DFT (LDA) gives FePt₃ [I4/mmm] (-1.5% biaxial strain in the (001) plane) an orbital moment of the most magnetic element of 0.089 μ_B, an E_strain of 7.066 meV/atom and a half-trace of the in-plane stress tensor (compression negative) of -5.415 GPa.

DFT-PBEsol predicts that VFeCoNi [Pmmm] (remark: doubtful) has an orbital moment of the most magnetic element of 0.044 μ_B, a G_H of 133.2 GPa, a VRH-averaged elastic modulus E of 336.0 GPa, a Poisson's ratio (Voigt–Reuss–Hill average) of 0.262, a longitudinal sound velocity v_l (polycrystalline) of 6.902 km/s and a polycrystalline transverse sound velocity of 3.921 km/s.

DFT-r2SCAN gives Y₂FeAu [P4/mmm] (+1.5% biaxial strain in the (001) plane, other dimensions held) (remark: doubtful) an orbital moment of the most magnetic element of 0.038 μ_B, an E_strain of 5.590 meV/atom and a half-trace of the in-plane stress tensor (compression negative) of 2.535 GPa.

DFT (LDA) gives WMn2In [P4/mmm] an orbital moment of the most magnetic element of 0.026 μ_B.

DFT-r2SCAN gives NbRuCoAl [Pmmm] an orbital moment of the most magnetic element of 0.048 μ_B, a Poisson's ratio (Voigt–Reuss–Hill average) of 0.286, a longitudinal sound velocity v_l (polycrystalline) of 6.487 km/s, a polycrystalline transverse sound velocity of 3.553 km/s and a Debye temperature from elastic wave velocities of 489.4 K.

DFT (LDA) predicts that MnS2 [P-3m1] (+3.6% biaxial strain in the (0001) plane, other dimensions held) has an orbital moment of the most magnetic element of 0.004 μ_B, an E_strain of 15.20 meV/atom and a half-trace of the in-plane stress tensor (compression negative) of 4.873 GPa.

DFT-r2SCAN gives CrAl₃ [I4/mmm] (remark: not the ground state; doubtful) an orbital moment of the most magnetic element of -0.004 μ_B.

DFT-PBEsol gives LaMnSiN [P4/nmm] an orbital moment of the most magnetic element of 0.025 μ_B, a Poisson's ratio (Voigt–Reuss–Hill average) of 0.311, a longitudinal sound velocity v_l (polycrystalline) of 6.059 km/s, a polycrystalline transverse sound velocity of 3.175 km/s and a Debye temperature from elastic wave velocities of 426.6 K.

DFT (LDA) predicts that Mn₃SnGe₂ [P6/mmm] has an orbital moment of the most magnetic element of 0.029 μ_B, a Poisson's ratio (Voigt–Reuss–Hill average) of 0.247, a longitudinal sound velocity v_l (polycrystalline) of 5.888 km/s, a polycrystalline transverse sound velocity of 3.413 km/s and a Debye temperature from elastic wave velocities of 458.7 K.

DFT-r2SCAN gives MnCo₇ [P6̄m2] (remark: doubtful) an orbital moment of the most magnetic element of 0.013 μ_B.

DFT-PBEsol predicts that CoCu₂ [P3̄m1] (+1.5% biaxial strain in the (0001) plane) has an orbital moment of the most magnetic element of 0.072 μ_B, an E_strain of 5.622 meV/atom and a half-trace of the in-plane stress tensor (compression negative) of 5.372 GPa.

DFT (LDA) gives RhCo₂Ni [Pmm2] (+1.5% biaxial strain in the (001) plane) an orbital moment of the most magnetic element of 0.081 μ_B, an E_strain of 6.906 meV/atom and a half-trace of the in-plane stress tensor (compression negative) of 6.704 GPa.